We ran DFT (r2SCAN) on the rhenium beryllium boride Re6BeB2 (space group P6_222) and found that its shear modulus μ is 176 GPa and its tensile modulus is 457 GPa.

We ran DFT (PBE) on the sodium niobium boride NaNbB4 (space group Cmmm) and found that its shear modulus μ is 90 GPa and its tensile modulus is 228 GPa.

We ran DFT (r2SCAN) on RbICl2 (space group R-3m) and found that its shear modulus μ is 5 GPa and its tensile modulus is 13 GPa.

We ran DFT (r2SCAN) on the rubidium tungsten nitride RbWN2 (space group Fd-3m) and found that its shear modulus μ is 17 GPa and its tensile modulus is 48 GPa.

We ran DFT (PBE) on Mg3Pd (space group Cmcm) and found that its shear modulus μ is 18 GPa and its tensile modulus is 48 GPa.

We ran r²SCAN+U on the aluminum chromium oxide Al3CrO6 (space group R32) and found that its shear modulus μ is 151.3 GPa and its tensile modulus is 378 GPa.

When CsCl-type MgHo is calculated with DFT (PBE), the shear modulus μ is 20 GPa and the tensile modulus is 51 GPa.

We ran DFT (PBE) on NdTiN2 (space group R-3m) and found that its shear modulus μ is 118.6 GPa and its tensile modulus is 295 GPa.

We ran r²SCAN+rVV10 on the mercury cadmium telluride HgCdTe2 (space group Pmn2_1) and found that its shear modulus μ is 11.9 GPa and its tensile modulus is 31.3 GPa.

We ran DFT (r2SCAN) on the calcium zinc silicide CaZnSi (space group P6_3/mmc) and found that its shear modulus μ is 50 GPa and its tensile modulus is 117 GPa.

We ran DFT (r2SCAN) on the lanthanum tantalum nitride LaTa8N (space group I4mm) and found that its shear modulus μ is 38 GPa and its tensile modulus is 104 GPa.

We ran DFT (PBE) on the tungsten osmium boride WOsB4 (space group Pmma) and found that its shear modulus μ is 256.8 GPa and its tensile modulus is 610 GPa.

We ran r²SCAN+rVV10 on the strontium zinc nitride SrZn2N2 (space group P-3m1) and found that its shear modulus μ is 86 GPa and its tensile modulus is 209 GPa.

When the Lu-Y-Mg compound Lu2YMg3 (space group P-3m1) is calculated with DFT (r2SCAN), the shear modulus μ is 28 GPa and the tensile modulus is 70 GPa.

When the hafnium tantalum tungsten carbide Hf2TaW2C5 (space group I4/mmm) is calculated with DFT (r2SCAN), the shear modulus μ is 208 GPa and the tensile modulus is 510 GPa.

When BaVO3 (space group Pm-3m) is calculated with DFT (PBE), the shear modulus μ is 106.8 GPa and the tensile modulus is 265 GPa.

When Pd2PbSn3 (space group Fmm2) is calculated with DFT (r2SCAN), the shear modulus μ is 27 GPa and the tensile modulus is 74 GPa.

When rock-salt TiN (space group Fm-3m) is calculated with DFT (PBE), the shear modulus μ is 187 GPa and the tensile modulus is 459 GPa. In experiments on TiN (Fm-3m), the shear modulus is 192 GPa (cubic) and the Young's modulus is 440 GPa.

We ran r²SCAN+rVV10 on HoScO2Br2 (space group Pmma) and found that its shear modulus μ is 27.7 GPa and its tensile modulus is 68.6 GPa.

We ran DFT (r2SCAN) on the palladium silicide Pd2Si (space group P-62m) and found that its shear modulus μ is 52.8 GPa and its tensile modulus is 145 GPa.

When the scandium tantalum vanadium boride ScTaVB6 (space group P6mm) is calculated with DFT (r2SCAN), the shear modulus μ is 242 GPa and the tensile modulus is 555 GPa.

When LaMg2Ni (space group Cmcm) is calculated with DFT (PBE), the shear modulus μ is 22 GPa and the tensile modulus is 57 GPa.

We ran DFT (r2SCAN) on Cu3AsS4 (space group P-43m) and found that its shear modulus μ is 31 GPa and its tensile modulus is 83 GPa. In the lab, Cu3AsS4 (phase not stated) shows a shear modulus of 47.5 GPa (298 K, ultrasound) and a Young's modulus of 132 GPa (298 K).

When V4GeBC2 (space group P-6m2) is calculated with DFT (r2SCAN), the shear modulus μ is 158 GPa and the tensile modulus is 388 GPa.